formula & system & method & remark & electric field across the film thickness (negative when opposing the polarisation) [MV/cm] \\
\hline
ferroelectric Pca2_1 ZrO2(001) film sandwiched between Mo(110) electrodes under short-circuit conditions & 8 cation planes thick, bcc Mo strained to fit the film, abrupt single-domain model, polarization counted from cubic fluorite, with 1/2 N added for each outermost cation at its top interface, polarized away from the top interface & r²SCAN+rVV10 & not checked against measurements & -0.4 \\
shorted FeCAP made of (001)-oriented Pca21 Hf0.5Zr0.5O2 and (111)-oriented, hafnium-terminated HfN electrodes & 8 cation layers, ordered alloy, rock-salt HfN strained to match the film, abrupt interfaces, single domain, polarization referenced to cubic fluorite & LDA on r²SCAN+rVV10 geometries & not checked against measurements; the electrode is strained by up to 5.3%; the film became distorted at an interface & -2.6 \\
ferroelectric Pca2_1 Hf0.5Zr0.5O2(001) film sandwiched between W(110) electrodes under short-circuit conditions & 8 cation planes thick, ordered alloy, bcc W strained to fit the film, abrupt single-domain model, polarization counted from cubic fluorite, with Nb in place of all the outermost cations and 1/2 O added for each outermost cation at its top interface, polarized toward the top interface & RPBE on r²SCAN+rVV10 geometries & not checked against measurements & 0.7 \\
MFM capacitor at 0 V (ferroelectric: Pca21 Hf0.5Zr0.5O2 (111), both electrodes: Pt (111)) & 6 cation planes thick, ordered alloy, fcc Pt strained to fit the film, abrupt single-domain model, polarization counted from cubic fluorite, with Ta in place of all the outermost cations and 1/2 O added for each outermost cation at its top interface, polarized away from the top interface & TASK on r²SCAN+rVV10 geometries & not checked against measurements; an electrode reconstructed & 4.6 \\
ferroelectric Pca2_1 HfO2(111) film sandwiched between Ru(0001) electrodes under short-circuit conditions & 6 cation planes thick, hcp Ru strained to fit the film, abrupt single-domain model, polarization counted from cubic fluorite, with 1/2 O removed and 1/2 F added for each outermost cation at its top interface, polarized away from the top interface & RPBE on r²SCAN+rVV10 geometries & not checked against measurements & 3.1 \\
a shorted capacitor of polar (Pca21) HfO2 (001) between N-ended WN(0001) electrodes & 8 cation planes thick, NiAs-type WN strained to fit the film, abrupt single-domain model, polarization counted from cubic fluorite & r²SCAN+rVV10 & not checked against measurements; the electrode is strained by up to 6.7%; an electrode reconstructed & 18.6 \\
short-circuited metal-insulator-metal stack (metal: Pt(111), insulator: wurtzite Al0.67Sc0.33N(0001)) & 8 cation planes thick, ordered alloy with zigzag chains of the rarer cation, fcc Pt strained to fit the film, abrupt single-domain model, with Hf in place of all the outermost cations at its top interface, polarized toward the top interface & TASK on r²SCAN+rVV10 geometries & not checked against measurements & -3.9 \\
short-circuited metal-insulator-metal stack (metal: W(110), insulator: wurtzite Al0.67Sc0.33N(0001)) & 8 cation planes thick, ordered alloy with zigzag chains of the rarer cation, bcc W strained to fit the film, abrupt single-domain model, with 2/3 N added for each outermost cation at its top interface, polarized toward the top interface & r²SCAN+rVV10 & not checked against measurements & 6.3 \\